Computed values

According to r2SCAN meta-GGA, KNbO8P2 [No. 14] has a calculated min. direct gap of 3.96 eV.

At the HSE06 hybrid DFT level, ZrIn2I4Cl2 [No. 12] shows a calculated min. direct gap of 2.67 eV, a calculated electronic band gap Eg with SOC included of 2.15 eV and a calculated smallest direct gap including spin–orbit coupling (SOC) of 2.52 eV.